Calculated properties

- LaYNb2O8 (space group C2): HSE06@PBE theoretical widest gap near the Fermi level 5.537 eV, theoretical gap between filled and empty levels 5.537 eV
- Al2NP (space group P3m1): hybrid DFT (HSE06) theoretical widest gap near the Fermi level 0.226 eV, theoretical gap between filled and empty levels 0.226 eV
- LiAuS (space group Fddd): hybrid DFT (HSE06) theoretical widest gap near the Fermi level 2.267 eV, theoretical gap between filled and empty levels 2.267 eV
- As2Se3 (space group C2/m), neutral selenium vacancy (V_Se) (site 1 of 3), 30-atom supercell: HSE06@PBE theoretical widest gap near the Fermi level 1.277 eV, theoretical gap between filled and empty levels 1.277 eV; vs experiment: undoped As2Se3 (amorphous): optical gap = 1.7 eV (optical absorption edge)